DFT results

WC-type TaC [P-6m2] / r²SCAN / energy of formation -0.26 eV/atom; vs measured: TaC (rock-salt, Fm-3m): formation enthalpy = -144.8 kJ/mol (298 K)
Sc5HfN5 [C2/m, No. 12] / r²SCAN / energy of formation -1.97 eV/atom
Cd2In3Sn3O12 [I212121, No. 24] / r²SCAN / energy of formation -1.68 eV/atom
Ti3SnN [Pm-3m] / r²SCAN / energy of formation -0.98 eV/atom
ScZrOs2 [P4/mmm, No. 123] / r²SCAN / energy of formation -0.55 eV/atom
LuBO3 [P63/m, No. 176] / r²SCAN / energy of formation -3.15 eV/atom
Ca3CdZrTi3O12 [P2] / r²SCAN / energy of formation -3.24 eV/atom
ThCoC2 [Amm2, No. 38] / r²SCAN / energy of formation -0.33 eV/atom
Al13Ti3O21 [R-3, No. 148] / r²SCAN / energy of formation -3.11 eV/atom
NaTh2B3N6 [C2/c] / GGA-PBEsol / energy of formation -1.31 eV/atom
HfNF [I41md] / r²SCAN / energy of formation -2.59 eV/atom
Zn2MnO3 [Pmc21, No. 26] / r²SCAN / energy of formation -1.71 eV/atom
Mg2NiO4 [P4122, No. 91] / r²SCAN / energy of formation -2.13 eV/atom
RaLaFe2O5 [P4/mmm] / r²SCAN / energy of formation -2.49 eV/atom
ordered Zr0.5Ti0.5W4 [P4/m, No. 83] / r²SCAN / energy of formation 0.01 eV/atom
YB3 [Pmc21, No. 26] / r²SCAN / energy of formation -0.60 eV/atom
Ta3MoNi2B4 [Amm2] / r²SCAN / energy of formation -0.62 eV/atom
Mg3Al2SnTe8 [P-4, No. 81] / r2SCAN+rVV10 / energy of formation -0.64 eV/atom
Ti2Ni8IrPtAl4 [Pmmm, No. 47] / r²SCAN / energy of formation -0.57 eV/atom
Ti3P [Pnma, No. 62] / GGA-PBEsol / energy of formation -0.89 eV/atom
Al2Si8C9O [P3m1] / r2SCAN+rVV10 / energy of formation -0.51 eV/atom
TiTa3V8B8C4 [Cmmm, No. 65] / GGA-PBEsol / energy of formation -0.83 eV/atom
Th2SnO2 [I4/mmm, No. 139] / r²SCAN / energy of formation -2.76 eV/atom
TmNi2RuBe2 [Cmmm] / LDA / energy of formation -0.45 eV/atom